Computed values

According to DFT-HSE06, Sb2O(SO4)2 in P41212 has an electronic permittivity of 2.90, a lowest optical vibration at Γ of 24 cm⁻¹ and a highest vibration at Γ, with the longitudinal shift of 1278 cm⁻¹.

According to r²SCAN+rVV10, Pd5 Te1 in C2/m has a density of 11.41 g/cm³, an energy above competing phases of -15 meV/atom, a cohesive energy of 4.32 eV/atom and a states at Fermi level of 0.52 per eV per atom.

According to DFT-r2SCAN, the (111) surface of Ga8SbAs7 in F-43m (remark: may be polar) has a surface energy of 0.99 J/m2.

At the r²SCAN, with independent particles level, B20 CoSi in P2_13 shows a film's extinction coefficient k at 248 nm of 1.83 and a film's refractive index n at 248 nm of 3.31.

According to r²SCANh, NaAl5Ti2O12 in Pbam has an energy of formation of -3.26 eV/atom.

According to AMSET without the carriers' screening of phonons (r²SCAN's bands fitted to HSE06's, with spin-orbit coupling), As4 Ca3 Cu2 O16 in P1 has a share of polar phonons in the pure crystal's scattering of electrons at 900 K of 68 %, a ratio of the best axis's peak power factor with electrons at 900 K by AMSET to the worst axis's at that doping of 9.2, a peak power factor with electrons at 900 K by AMSET along the best axis of 0.1 μW/(cm K²), a conductivity with 10¹⁹ electrons per cm³ at 900 K by AMSET of 0.00 S/cm and a mobility with 10¹⁹ electrons per cm³ at 900 K by AMSET of 0.0 cm²/(V s).

According to DFT-r2SCAN, In4 O9 Sc2 in P-3c1 has a density of 6.18 g/cm³, an energy above competing phases of 41 meV/atom and a cohesive energy of 5.34 eV/atom.

According to DFT-HSE06, NaInSi2O6 in C2/c has a calculated band gap of 5.58 eV.

At the strained cells' levels (r²SCAN, without spin-orbit coupling) level, MgGaO(BO3) in Pnma shows an electrons' deformation potential of 6.8 eV.

At the derived from AMSET without the carriers' screening of phonons (r²SCAN's bands fitted to HSE06's, with spin-orbit coupling), and from the phonons' Boltzmann equation (r²SCAN) level, chalcopyrite AgAlSe2 shows a peak figure of merit with holes at 600 K for the lattice scaled from 300 K of 0.86.

At the Boltzmann equation in r²SCAN+rVV10 level, Mg3 S4 Zn1 in P-43m shows a share of the lattice thermal conductivity that is tunnelling between modes at 300 K by the Boltzmann equation in r2SCAN of 1.43 %, a ratio of the best direction's lattice thermal conductivity to the worst's at 300 K by the Boltzmann equation in r2SCAN of 1.00, a lattice thermal conductivity in r2SCAN with dispersion forces at 300 K in the worst direction of 17.44 W/(m K), a mean width of the phonons, as a share of their frequency, at 300 K by the Boltzmann equation in r2SCAN of 0.81 % and a mean lattice thermal conductivity at 300 K by the Boltzmann equation in r2SCAN of 17.44 W/(m K).

According to DFT-r2SCAN, Ca1 Ir1 Sn1 in Pnma has a shear modulus of 32 GPa and a Young's modulus of 87 GPa.